Computed values

When rhombohedral P₂TeS₆ (R3) is calculated with r2SCAN+rVV10 with HSE06 band edges, the p-type pinning energy E_pin(p) − E_VBM is 0.22 eV. When Lu2Sn2O7 (Fd-3m) is calculated with r2SCAN with HSE06 band edges, the p-type pinning energy E_pin(p) − E_VBM is 1.07 eV and the n-type doping limit below the CBM is 0.35 eV. When columbite-type MgV₂O₆ (Pbcn) is calculated with r2SCAN with HSE06 band edges, the p-type pinning energy E_pin(p) − E_VBM is 1.88 eV and the n-type doping limit below the CBM is 0.58 eV. We ran r2SCAN with HSE06 band edges on double perovskite Ca₃TeO₆ and found that its p-type pinning energy E_pin(p) − E_VBM is 1.00 eV and its n-type doping limit below the CBM is 1.45 eV. We ran r2SCAN with HSE06 band edges on monoclinic Mg₄ZnO₅ (C2/m) (remark: only lower bounds) and found that its p-type pinning energy E_pin(p) − E_VBM is 0.33 eV and its n-type doping limit below the CBM is 1.29 eV. We ran r2SCAN with HSE06 band edges on tetragonal BaSr₂GaO₄F (I4/mcm) and found that its p-type pinning energy E_pin(p) − E_VBM is 0.75 eV and its n-type doping limit below the CBM is 1.96 eV. When tetragonal Y₂Mo₃O₁₂ (P4̄2₁m) is calculated with r2SCAN with HSE06 band edges, the p-type pinning energy E_pin(p) − E_VBM is 1.77 eV. We ran r2SCAN with HSE06 band edges on tetragonal BeZnSi₂P₄ (I4̄) and found that its p-type pinning energy E_pin(p) − E_VBM is 0.09 eV and its n-type doping limit below the CBM is -0.12 eV. When triclinic KLi₄NbO₅ (P1̄) is calculated with r2SCAN with HSE06 band edges, the p-type pinning energy E_pin(p) − E_VBM is 0.94 eV and the n-type doping limit below the CBM is 1.16 eV. When cubic BaZn₃Sn₄O₁₂ (Im3̄) is calculated with r2SCAN with HSE06 band edges, the p-type pinning energy E_pin(p) − E_VBM is 1.78 eV and the n-type doping limit below the CBM is -0.44 eV. When clinoenstatite (MgSiO3) (P21/c) is calculated with r2SCAN with HSE06 band edges (remark: only lower bounds), the p-type pinning energy E_pin(p) − E_VBM is 0.94 eV and the n-type doping limit below the CBM is 0.93 eV. When monoclinic BaGa₂As₂ (P2₁/c) is calculated with r2SCAN+rVV10 with HSE06 band edges, the p-type pinning energy E_pin(p) − E_VBM is -0.47 eV and the n-type doping limit below the CBM is 0.20 eV. We ran r2SCAN+rVV10 with HSE06 band edges on rhombohedral BiI₃ and found that its p-type pinning energy E_pin(p) − E_VBM is 0.58 eV and its n-type doping limit below the CBM is 0.70 eV. We ran r2SCAN with HSE06 band edges on pyrochlore-type Sc₂Si₂O₇ and found that its p-type pinning energy E_pin(p) − E_VBM is 1.21 eV and its n-type doping limit below the CBM is 1.16 eV. We ran r2SCAN with HSE06 band edges on tetragonal Sr₃Ga₂O₆ (I4/mmm) and found that its p-type pinning energy E_pin(p) − E_VBM is 0.74 eV and its n-type doping limit below the CBM is -0.09 eV. When hexagonal SrAgP (P6₃/mmc) is calculated with r2SCAN with HSE06 band edges, the p-type pinning energy E_pin(p) − E_VBM is -1.42 eV and the n-type doping limit below the CBM is 0.53 eV. When orthorhombic Ca₄MgSi₂N₆ (Fddd) is calculated with r2SCAN with HSE06 band edges, the p-type pinning energy E_pin(p) − E_VBM is 0.34 eV and the n-type doping limit below the CBM is 0.42 eV. When tetragonal MgCdSe₂ (P4̄m2) is calculated with r2SCAN+rVV10 with HSE06 band edges, the p-type pinning energy E_pin(p) − E_VBM is 0.12 eV and the n-type doping limit below the CBM is -0.49 eV. When SrWON2 (P1) is calculated with r2SCAN with HSE06 band edges, the p-type pinning energy E_pin(p) − E_VBM is 1.11 eV and the n-type doping limit below the CBM is -0.09 eV. We ran r2SCAN with HSE06 band edges on orthorhombic AgTaS₃ (Cmcm) and found that its p-type pinning energy E_pin(p) − E_VBM is -0.23 eV and its n-type doping limit below the CBM is -0.04 eV. When cubic InAl₃P₄ (P4̄3m) is calculated with r2SCAN with HSE06 band edges, the p-type pinning energy E_pin(p) − E_VBM is -0.01 eV and the n-type doping limit below the CBM is -0.44 eV. When Ba2Sr3As4 (P21/c) is calculated with r2SCAN+rVV10 with HSE06 band edges, the p-type pinning energy E_pin(p) − E_VBM is -0.31 eV. When Sr2ZnP2 (Cmc21) is calculated with r2SCAN+rVV10 with HSE06 band edges, the p-type pinning energy E_pin(p) − E_VBM is -0.26 eV and the n-type doping limit below the CBM is 0.13 eV. We ran r2SCAN with HSE06 band edges on w-BN (P6₃mc) and found that its p-type pinning energy E_pin(p) − E_VBM is -0.58 eV and its n-type doping limit below the CBM is 1.05 eV.